Simulation summary

Calculations on diethylzinc adsorbed on a full inhibitor layer of aniline (bound by aniline → C6H6N* + ½ H2; 2.6 per nm²) on bare Mo(110) (1.54 nm² cell, gas at 10 Pa) with transition-state theory on rev-vdW-DF2//r2SCAN+rVV10 (remark: not checked against measurements; its electronic state is in doubt; with estimated vibrations) yield a log10(θ) at adsorption-desorption equilibrium for the intact molecule, 250 °C, reactions ignored of -8.7.

Calculations on RuO4 adsorbed on a full inhibitor layer of hexanethiol (bound by HexSH → C6H13S* + ½ H2; 5.7 per nm²) on clean Ru(0001) (1.57 nm² periodic slab, gas held at 10 Pa) with transition-state theory on r2SCAN+rVV10 (remark: not checked against measurements; each molecule is taken to wait as the bound ion; the adsorbed precursor is ionized, so this holds only at about one per cell; with estimated vibrations) yield a log10(θ) at adsorption-desorption equilibrium for the intact molecule, 250 °C, reactions ignored of -1.5.

With transition-state theory on optB88-vdW//r2SCAN+rVV10, we obtain for bis(ethylcyclopentadienyl)ruthenium adsorbed on a full inhibitor layer of acetylacetone (enol) (bound by Hacac → C5H7O2* + H*; 0.7 per nm²) on amorphous SiO2 surface bearing 4.1 OH groups per nm² (1.45 nm² periodic slab, gas held at 10 Pa) (remark: not checked against measurements; one patch of a glass that a learned potential made; the slab has a lower form; with estimated vibrations) a log10(θ) at adsorption-desorption equilibrium for the intact molecule, 250 °C, reactions ignored of -2.2.

Calculations on H2 adsorbed on a full inhibitor layer of butylphosphonic acid (bound by BuPO3H2 + OH* → PC4H10O3* + H2O; 5.4 per nm²) on amorphous Al2O3 surface bearing 7.2 OH groups per nm² (1.11 nm² periodic slab, gas held at 10 Pa) with transition-state theory on rev-vdW-DF2//r2SCAN+rVV10 (remark: r2SCAN+rVV10 missed its lab check on layers' densities and losses; one patch of a glass that a learned potential made; the reference surface relaxed to a lower form; the slab has a lower form) yield a log10(θ) at adsorption-desorption equilibrium for the intact molecule, 250 °C, reactions ignored of -7.6.

Calculations on Si3H8 adsorbed on a-Si3N4 with 4.3 NH2/nm² and 4.3 NH/nm² (1.16 nm² periodic slab, gas held at 10 Pa) with transition-state theory on ωB97M-V//r2SCAN+rVV10 (remark: not checked against measurements; one patch of a glass that a learned potential made; the slab has a lower form) yield a log10(θ) at adsorption-desorption equilibrium for the intact molecule, 250 °C, reactions ignored of -7.0.

With transition-state theory on r2SCAN+rVV10, we obtain for bis(cyclopentadienyl)ruthenium adsorbed on a full inhibitor layer of acetylacetone (enol) (bound by Hacac → C5H7O2* + ½ H2; 3.4 per nm²) on clean TiN(100) (1.78 nm² periodic slab, gas held at 10 Pa) (remark: not checked against measurements; with estimated vibrations) a log10(θ) at adsorption-desorption equilibrium for the intact molecule, 250 °C, reactions ignored of -7.6.

Calculations on (cyclopentadienyl)tris(dimethylamido)hafnium adsorbed on a full inhibitor layer of 3-hexyne (bound by hexyne → C6H9* + ½ H2; 3.4 per nm²) on bare W(110) (1.48 nm² cell, gas at 10 Pa) with transition-state theory on rev-vdW-DF2//r2SCAN+rVV10 (remark: not checked against measurements; with estimated vibrations) yield a log10(θ) at adsorption-desorption equilibrium for the intact molecule, 250 °C, reactions ignored of -9.3.

With transition-state theory on rev-vdW-DF2//r2SCAN+rVV10, we obtain for tetrakis(tert-butoxo)hafnium adsorbed on a full inhibitor layer of (dimethylamino)trimethylsilane (bound by SiMe3(NMe2) + H* → SiC3H9* + C2H7N; 2.5 per nm²), less one molecule per cell, on amorphous HfO2 surface bearing 6.7 OH groups per nm² (1.19 nm² periodic slab, gas held at 10 Pa) (remark: not checked against measurements; crowded by its periodic images; one patch of a glass that a learned potential made; with estimated vibrations) a log10(θ) at adsorption-desorption equilibrium for the intact molecule, 250 °C, reactions ignored of -7.3.